DFT results

- Zr6Zn2AlIn3 (I4mm), on the lattice of Ti6Zn2AlIn3: r2SCAN meta-GGA average distance from each atom to its closest neighbor 2.829 Å, average Zr-site bond length (12 nearest neighbors) 2.899 Å
- Ga2 Se1 Te1 (R-3m), [11-20]–[1-100] shear strain: +1.5%: GGA-PBEsol average distance from each atom to its closest neighbor 2.768 Å, shortest Ga nearest-neighbour distance 2.738 Å, first-shell Ga bond distance (max.) 2.879 Å
- Si1 Zn3 (P63/mmc), in the unit cell of Cu3Si: r2SCAN meta-GGA average distance from each atom to its closest neighbor 2.519 Å, average Zn-site bond length (12 nearest neighbors) 2.545 Å
- Ag1 Rh1 W2 (Pmm2), in the unit cell of W2IrRh: r2SCAN meta-GGA average distance from each atom to its closest neighbor 2.705 Å, average Ag-site bond length (12 nearest neighbors) 2.754 Å
- Hf2 Si1 (I4/mcm), +2% strain along [110], no Poisson relaxation: r2SCAN meta-GGA average distance from each atom to its closest neighbor 2.738 Å, shortest Si nearest-neighbour distance 2.584 Å, first-shell Si bond distance (max.) 2.828 Å
- Cd2 Ga1 Li1 S4 (I-42m), in the unit cell of LiZn2GaS4: r2SCAN meta-GGA average distance from each atom to its closest neighbor 2.283 Å, average Cd-site bond length (4 nearest neighbors) 2.438 Å
- CaYB2O6 (R-3), on the lattice of BaYB2O6: r2SCAN meta-GGA average distance from each atom to its closest neighbor 1.603 Å, average Ca-site bond length (6 nearest neighbors) 2.590 Å
- Cu2 Ga2 Hg2 S5 Te1 (P1), in the unit cell of Cu2Hg2In2TeS5: r2SCAN meta-GGA average distance from each atom to its closest neighbor 2.407 Å, average Ga-site bond length (4 nearest neighbors) 2.427 Å
- Ba2 H2 Se1 (I4/mmm), +1% biaxial strain parallel to (100), zero out-of-plane strain: HSE06 hybrid DFT average distance from each atom to its closest neighbor 2.821 Å, shortest Ba nearest-neighbour distance 2.646 Å, first-shell Ba bond distance (max.) 2.655 Å
- Ca1 In1 Ni2 Zn2 (P-3m1), in the unit cell of CaNi2AgZn2: r2SCAN meta-GGA average distance from each atom to its closest neighbor 2.579 Å, average In-site bond length (12 nearest neighbors) 2.742 Å
- Mg3 Se2 Te3 Zn2 (R3m), +3% biaxial strain parallel to (10-10), zero out-of-plane strain: GGA-PBEsol average distance from each atom to its closest neighbor 2.633 Å, shortest Mg nearest-neighbour distance 2.631 Å, first-shell Mg bond distance (max.) 2.867 Å
- La4 S1 Sc4 Se1 (C2/m), in the unit cell of La4Al4SeS: r2SCAN meta-GGA average distance from each atom to its closest neighbor 2.849 Å, average Sc-site bond length (3 nearest neighbors) 2.893 Å
- O3 Pb1 Sr1 (R-3), in the unit cell of BaPbO3: r2SCAN meta-GGA average distance from each atom to its closest neighbor 2.279 Å, average Sr-site bond length (6 nearest neighbors) 2.646 Å
- Ba2 O6 Ti1 Zr1 (Fm-3m), +1.5% strain along [111], no Poisson relaxation: r2SCAN meta-GGA average distance from each atom to its closest neighbor 2.190 Å, shortest Zr nearest-neighbour distance 2.118 Å, first-shell Zr bond distance (max.) 2.118 Å
- Al2 B1 In1 P4 (R3m), in the unit cell of InAl2BAs4: r2SCAN meta-GGA average distance from each atom to its closest neighbor 2.327 Å, average distance from the P site to its first coordination shell 2.408 Å
- Al2NP (P3m1), +1.6% biaxial strain in the (11-20) plane, other dimensions held: r2SCAN meta-GGA average distance from each atom to its closest neighbor 2.039 Å, shortest P nearest-neighbour distance 2.262 Å, first-shell P bond distance (max.) 2.390 Å
- Co3Ag2Ru3 (P3m1), on the lattice of Co3Ag2Cu3: r2SCAN meta-GGA average distance from each atom to its closest neighbor 2.514 Å, average Ru-site bond length (12 nearest neighbors) 2.628 Å
- Al1 B1 P2 (R3m), [1-100]–[0001] shear strain: +1.2%: r2SCAN meta-GGA average distance from each atom to its closest neighbor 2.082 Å, shortest B nearest-neighbour distance 1.972 Å, first-shell B bond distance (max.) 2.133 Å
- T′-La2CuO4 (I4/mmm), +3% biaxial strain parallel to (110), zero out-of-plane strain: r2SCAN meta-GGA average distance from each atom to its closest neighbor 2.243 Å, shortest Cu nearest-neighbour distance 2.026 Å, first-shell Cu bond distance (max.) 2.026 Å
- CaCdAsH (P63mc), +1.5% uniaxial strain along [11-20], other dimensions held: r2SCAN meta-GGA average distance from each atom to its closest neighbor 2.232 Å, shortest H nearest-neighbour distance 1.851 Å, first-shell H bond distance (max.) 1.851 Å
- Cd1 Ga1 Sb1 Se1 (R3m), -3% biaxial strain parallel to (0001), zero out-of-plane strain: HSE06 hybrid DFT average distance from each atom to its closest neighbor 2.524 Å, shortest Sb nearest-neighbour distance 2.585 Å, first-shell Sb bond distance (max.) 2.753 Å
- Hf2B3C (Imm2), on the lattice of Y2B3C: r2SCAN meta-GGA average distance from each atom to its closest neighbor 2.067 Å, average Hf-site bond length (12 nearest neighbors) 2.682 Å
- Ba1 Bi2 S4 (R-3m), in the unit cell of SrBi2S4: r²SCAN+rVV10 average distance from each atom to its closest neighbor 2.853 Å, average Ba-site bond length (6 nearest neighbors) 3.066 Å
- V4Ni (C2/m), +3% biaxial strain in the (001) plane, other dimensions held: r2SCAN meta-GGA average distance from each atom to its closest neighbor 2.465 Å, shortest Ni nearest-neighbour distance 2.465 Å, first-shell Ni bond distance (max.) 3.007 Å
- Ag2Al3 (I4/mmm), on the lattice of Ru2Al3: r2SCAN meta-GGA average distance from each atom to its closest neighbor 2.597 Å, average Ag-site bond length (14 nearest neighbors) 2.777 Å
- Cd1 Hg2 Mg1 S4 (P3m1), in the unit cell of MgCdHg2Se4: r2SCAN meta-GGA average distance from each atom to its closest neighbor 2.631 Å, average S-site bond length (4 nearest neighbors) 2.648 Å
- Ag1 Mo1 Pt1 (I4mm), in the unit cell of MoRhPt: r2SCAN meta-GGA average distance from each atom to its closest neighbor 2.690 Å, average Ag-site bond length (12 nearest neighbors) 2.785 Å
- Al1 Ga1 Ni1 (F-43m), in the unit cell of CuGaAl: r2SCAN meta-GGA average distance from each atom to its closest neighbor 2.476 Å, average Ni-site bond length (8 nearest neighbors) 2.476 Å
- Hf1 N2 V1 (P-6), in the unit cell of NbVN2: GGA-PBEsol average distance from each atom to its closest neighbor 2.093 Å, average Hf-site bond length (6 nearest neighbors) 2.186 Å
- AgInGeSe4 (I-4), +1.5% uniaxial strain along [001], other dimensions held: HSE06 hybrid DFT average distance from each atom to its closest neighbor 2.457 Å, shortest Se nearest-neighbour distance 2.379 Å, first-shell Se bond distance (max.) 2.688 Å
- Ge1 Pd1 Ti1 (F-43m), +1.5% biaxial strain parallel to (110), zero out-of-plane strain: r2SCAN meta-GGA average distance from each atom to its closest neighbor 2.583 Å, shortest Pd nearest-neighbour distance 2.582 Å, first-shell Pd bond distance (max.) 2.597 Å
- MgHg2ZnTe4 (P3m1), +3.38% shear strain between [11-20] and [0001]: HSE06 hybrid DFT average distance from each atom to its closest neighbor 2.764 Å, shortest Te nearest-neighbour distance 2.676 Å, first-shell Te bond distance (max.) 2.837 Å